Simulation summary

HSE06 hybrid DFT run on tetragonal iron trialuminide (FeAl3) (P4_2/mnm), osmium replacing iron, 1 in 8 finished: substitution energy = -1.85 eV
SevenNet-0 (machine-learned potential) run on orthorhombic NiCuSn2 (Pmma), zinc replacing nickel, 1 in 8 finished: substitution energy = 0.68 eV
HSE06 hybrid DFT run on tetragonal MnAlSi (P4/nmm), indium replacing aluminum, 1 in 8 (remark: doubtful) finished: substitution energy = 0.71 eV
HSE06 hybrid DFT run on rutile-type silica, carbon replacing silicon, 1 in 16 finished: substitution energy = 9.01 eV
SevenNet-l3i5 (machine-learned potential) run on orthorhombic strontium stannate (SrSnO3) (C222_1), chlorine replacing oxygen (site 1 of 4), 1 in 24 finished: substitution energy = 2.07 eV
r²SCAN-L run on stannite-type copper zinc germanium selenide, aluminum replacing copper, 1 in 10 (remark: doubtful: it includes the strain energy of another functional's geometry) finished: substitution energy = -0.20 eV
r2SCAN meta-GGA run on tetragonal ordered Sc0.75In0.25N (I4/mmm), germanium replacing indium, 1 in 4 (remark: doubtful) finished: substitution energy = 1.22 eV
OFR2 run on orthorhombic Nb12MoAl3 (Pmmm), mercury replacing aluminum (site 1 of 2), 1 in 6 (remark: doubtful: it includes the strain energy of another functional's geometry) finished: substitution energy = 0.99 eV
MACE-MPA-0 (machine-learned potential) run on CoAlCl6, Zn substituting for Co in a sheet, 1 in 4 finished: substitution energy = -1.51 eV
r²SCAN+D3(BJ) run on monoclinic ordered ZrS1.5Te0.5 (C2/m), antimony replacing sulfur (site 2 of 3), 1 in 18 finished: substitution energy = 3.05 eV
HSE06 hybrid DFT run on orthorhombic SrPb3Ti4O12 (Amm2), indium replacing lead (site 1 of 3), 1 in 6 (remark: doubtful: it includes the strain energy of another functional's geometry) finished: substitution energy = 0.85 eV
HSE06 hybrid DFT run on ScPdNiSi3 (C2/m), In substituting for Pd, 1 in 8 (remark: doubtful: it includes the strain energy of another functional's geometry) finished: substitution energy = 1.84 eV
PBEsol+D3(BJ) run on stannite-type copper zinc germanium sulfide, lead replacing zinc, 1 in 4 (remark: doubtful: it includes the strain energy of another functional's geometry) finished: substitution energy = 1.92 eV
HSE06 hybrid DFT run on Sr3Mg2 (P4/mbm), Ba substituting for Sr (4-fold site), 1 in 18 finished: substitution energy = 0.02 eV
DFT (PBEsol) run on orthorhombic CsNa2F3 (Immm), bromine replacing fluorine (6-fold site), 1 in 15 finished: substitution energy = 2.43 eV
AM05 run on trigonal Y3NiAl3Ge2 (P31m), gallium replacing germanium, 1 in 6 (remark: doubtful: it includes the strain energy of another functional's geometry) finished: substitution energy = 0.36 eV
r2SCAN meta-GGA run on monoclinic BaZnIn4 (P2_1/m), strontium replacing barium, 1 in 4 finished: substitution energy = 0.19 eV
DFT-LDA run on 2H-molybdenum ditelluride (P6_3/mmc), iridium replacing molybdenum, 1 in 8 (remark: doubtful: it includes the strain energy of another functional's geometry) finished: substitution energy = 1.83 eV
r²SCAN+SOC run on RhPtSi (F-43m), Au substituting for Pt, 1 in 8 finished: substitution energy = 1.02 eV
r²SCAN+rVV10 run on SrNiO3 (Pm-3m), Mg substituting for Ni, 1 in 8 (remark: doubtful) finished: substitution energy = -2.77 eV
r2SCAN meta-GGA run on stannite Cu2CdSnS4 (I-42m), Pt substituting for Sn, 1 in 5 finished: substitution energy = 1.76 eV
r2SCAN meta-GGA run on trigonal CdHgZnTe3 (P3m1), gallium replacing zinc (site 2 of 2), 1 in 8 finished: substitution energy = 0.89 eV
DFT (PBEsol) run on orthorhombic Pt5Al3 (Pbam), silver replacing platinum (next to 5 Al and 7 Pt), 1 in 20 finished: substitution energy = 1.21 eV
r2SCAN meta-GGA run on tetragonal Rh2Ni2AsP (P4mm), copper replacing rhodium (next to 1 P), 1 in 8 finished: substitution energy = 1.75 eV